Calculated properties

r2SCAN gives the (100) surface of Au3InGaSb in P21/m (7.7 Å film) (remark: doubtful) an electronic density of states near the Fermi level (within about 0.2 eV) of 0.334 states/eV per atom.
HSE06 predicts that the (110) surface of ordered In0.5Al0.5As0.5Sb0.5 in Pmn2_1, #31 (11.2 Å thin film) has a calculated min. direct gap of 1.628 eV.